rev-vdW-DF2 run on CO₂* on γ-TiAl(110) with Al termination (remark: this method missed its lab check on binding energies) finished: harmonic Gibbs free energy of adsorption at 10 Pa and 200 °C = -0.02 eV, harmonic Gibbs free energy of adsorption at 10 Pa and 300 °C = 0.23 eV, harmonic Gibbs free energy of adsorption at 10 Pa and 400 °C = 0.48 eV
r2SCAN+rVV10//rev-vdW-DF2 run on HMe-amd adsorbed on Al-terminated RuAl(100), HMe-amd: N,N'-dimethylacetamidine (remark: the same calculation in rev-vdW-DF2 missed its lab check on binding energies) finished: harmonic Gibbs free energy of adsorption at 10 Pa and 200 °C = -0.36 eV, harmonic Gibbs free energy of adsorption at 10 Pa and 300 °C = -0.04 eV, harmonic Gibbs free energy of adsorption at 10 Pa and 400 °C = 0.28 eV
r2SCAN+rVV10//rev-vdW-DF2 run on CF₂O/Ir(111) (remark: the same calculation in rev-vdW-DF2 missed its lab check on binding energies) finished: harmonic Gibbs free energy of adsorption at 10 Pa and 200 °C = 0.53 eV, harmonic Gibbs free energy of adsorption at 10 Pa and 300 °C = 0.80 eV, harmonic Gibbs free energy of adsorption at 10 Pa and 400 °C = 1.06 eV
rev-vdW-DF2 run on Mo((CH3)3CN)2(N(CH3)2)2 adsorbed on Si-terminated Mo3Si(110) (remark: this method missed its lab check on binding energies) finished: harmonic Gibbs free energy of adsorption at 10 Pa and 200 °C = -1.10 eV, harmonic Gibbs free energy of adsorption at 10 Pa and 300 °C = -0.70 eV, harmonic Gibbs free energy of adsorption at 10 Pa and 400 °C = -0.29 eV